Calculated properties

When a neutral Ga-site vacancy (next to 2 P and 2 Sb) in Al4Ga3P3Sb4 (Cm) (42-atom supercell, referenced to the pure elements) is calculated with HSE06 (remark: doubtful: it includes the strain energy of another functional's geometry), the energy of formation is 3.2 eV.
We ran HISS+SOC on PdNb2 (Fmmm) and found that its calculated band gap is 0.0 eV.
When the (11-20) surface of Sn2Pd3Mg2 (R3m) (slab thickness = 11.2 Å) is calculated with r2SCAN, the calculated band gap is 0.0 eV.
We ran HSE06 on V4Bi2GaAlO16 (P1) (remark: doubtful: it includes the strain energy of another functional's geometry) and found that its mixing enthalpy with respect to P-1 GaBiV2O8 and P-1 AlBiV2O8 is 0.649 meV atom⁻¹.